Computed values

With r2SCAN with HSE06 band edges, we obtain for Se on Ga's site in defect chalcopyrite ZnGa2Se4 (space group I-4) (site 2b at 0 0 0.5, in the growth that favours it most) (remark: further charges may be stable) a formation energy (EF = Eg/2) of 1.74 eV.
With r2SCAN with HSE06 band edges, we obtain for F on O's site in Ba2LaTaO6 (space group C2/m) (site 4i at 0.27 0 0.2, in the growth that favours it most) (remark: further charges may be stable) a formation energy (EF = Eg/2) of -0.83 eV.
Calculations on K on the Zn site in ZnK4As2 (space group R-3m) (defect formation energy minimized over growth conditions) with r2SCAN+rVV10 with HSE06 band edges yield a formation energy (EF = Eg/2) of 0.59 eV.
With r2SCAN+rVV10 with HSE06 band edges, we obtain for vanadium substituting for Mg in MgZnTe2 (space group I-42d) (at the allowed chemical potentials that minimize its formation energy) a formation energy (EF = Eg/2) of 1.10 eV.
Calculations on N substituting for O (NO) in KNa2YSi6O15 (space group Imma) (8h position, fractional coordinates 0, 0.12, 0.41, optimal growth conditions for forming this defect) with r2SCAN with HSE06 band edges (remark: further charges may be stable) yield a formation energy (EF = Eg/2) of 1.76 eV.
With r2SCAN with HSE06 band edges, we obtain for V on In's site in In2MoO6 (space group P42/mnm) (in the growth that favours it most) (remark: further charges may be stable; Its formation energy is below zero at every Fermi level, so either the crystal takes up this defect in bulk, or a competing phase that would limit it isn't listed) a formation energy (EF = Eg/2) of -2.42 eV.
With r2SCAN with HSE06 band edges, we obtain for La substituting for Sr (LaSr) in SrAl2O4 (space group P6_3) (2a position (0, 0, 0), optimal growth conditions for forming this defect) (remark: further charges may be stable) a formation energy (EF = Eg/2) of -0.98 eV.
Calculations on a H interstitial (H_i) in Ba3Sn2P4 (space group P2_1/c) (at the allowed chemical potentials that minimize its formation energy) with r2SCAN+rVV10 with HSE06 band edges yield a formation energy (EF = Eg/2) of 0.69 eV.
With r2SCAN with HSE06 band edges, we obtain for F substituting for O (FO) in cubic Zn2Ti3O8 (Wyckoff site 24e at 0.11, 0.14, 0.39, growth conditions giving the lowest defect formation energy) (remark: further charges may be stable) a formation energy (EF = Eg/2) of -1.10 eV.
Calculations on Be substituting for B (BeB) in Li3BS3 (space group Pnma) (at the allowed chemical potentials that minimize its formation energy) with r2SCAN with HSE06 band edges yield a formation energy (EF = Eg/2) of 0.46 eV.
With r2SCAN with HSE06 band edges, we obtain for Sr on Ag's site in AgTaS3 (space group Cmcm) (in the growth that favours it most) a formation energy (EF = Eg/2) of 1.32 eV.
With r2SCAN with HSE06 band edges, we obtain for In substituting for Cd (InCd) in Suzuki-type Na6CdCl8 (at the allowed chemical potentials that minimize its formation energy) (remark: further charges may be stable) a formation energy (EF = Eg/2) of -0.24 eV.
Calculations on Sr on Ge's site in diamond-cubic Ge (space group Fd-3m) (in the growth that favours it most) with r2SCAN with HSE06 band edges (remark: further charges may be stable) yield a formation energy (EF = Eg/2) of 3.48 eV.
Calculations on Ag on Mg's site in AgMg2InS4 (space group I-42m) (in the growth that favours it most) with r2SCAN with HSE06 band edges yield a formation energy (EF = Eg/2) of 0.42 eV.
Calculations on K substituting for Ba (KBa) in Ba2MgBiSb (space group Cmc2_1) (4a position (0, 0.2, 0.32), optimal growth conditions for forming this defect) with r2SCAN+rVV10 with HSE06 band edges yield a formation energy (EF = Eg/2) of 0.49 eV.
Calculations on O on N's site in Ga2AlN3 (space group Imm2) (site 4d at 0 0.16 0.76, in the growth that favours it most) with r2SCAN with HSE06 band edges yield a formation energy (EF = Eg/2) of 0.28 eV.
Calculations on F substituting for S (FS) in Mg5SeS4 (space group I4/mmm) (Wyckoff site 4e at 0, 0, 0.1, growth conditions giving the lowest defect formation energy) with r2SCAN with HSE06 band edges yield a formation energy (EF = Eg/2) of 0.25 eV.
Calculations on Ba substituting for K (BaK) in KY3F10 (space group Fm-3m) (at the allowed chemical potentials that minimize its formation energy) with r2SCAN with HSE06 band edges yield a formation energy (EF = Eg/2) of -2.86 eV.
Calculations on Te on the Cd site (TeCd) in CdZnTe2 (space group P-4m2) (at the allowed chemical potentials that minimize its formation energy) with r2SCAN+rVV10 with HSE06 band edges yield a formation energy (EF = Eg/2) of 1.56 eV.
Calculations on Si vacancy in BeSiP2 (space group I-42d) (in the growth that favours it most) with r2SCAN with HSE06 band edges (remark: further charges may be stable) yield a formation energy (EF = Eg/2) of 2.81 eV.
Calculations on Li on Ca's site in CaZn2Sb2 (space group P-3m1) (in the growth that favours it most) with r2SCAN+rVV10 with HSE06 band edges yield a formation energy (EF = Eg/2) of -0.09 eV.
With r2SCAN with HSE06 band edges, we obtain for P substituting for Si (PSi) in beta-SiB3 (8i site at (0.23, 0.25, 0.56), under the growth conditions most favorable for the defect) (remark: further charges may be stable) a formation energy (EF = Eg/2) of 1.24 eV.
With r2SCAN+rVV10 with HSE06 band edges, we obtain for the S self-interstitial (S_i) in RbYS2 (space group R-3m) (at the allowed chemical potentials that minimize its formation energy) a formation energy (EF = Eg/2) of 1.55 eV.
With r2SCAN+rVV10 with HSE06 band edges, we obtain for Li on Cd's site in MgHg2CdTe4 (space group I-42m) (in the growth that favours it most) a formation energy (EF = Eg/2) of 0.32 eV.